Calculated properties

Calculations on tBuNH2 adsorbed on bare NiAl(110) (coverage 1.08 per nm², intact) with vdW-DF2 (remark: the same calculation in r2SCAN+rVV10 missed its lab check) yield a ΔE_ads (negative means binding) of -0.82 eV.
With r²SCAN+rVV10, we obtain for Sc in place of Al paired with Sc in place of Al at the 180° domain wall on (11-20) in wurtzite AlN (the armchair inversion boundary, charge 0, defect at (0.333, 0.667, 0) and (-0.667, -0.333, 0) of the non-polar parent's cell, one defect per 107 Å² of wall) (remark: not checked against measurements) a binding energy of the defect to the domain wall, positive for attraction of 0.030 eV and an unsigned energy difference of the defect between the two domains of 0.000 eV.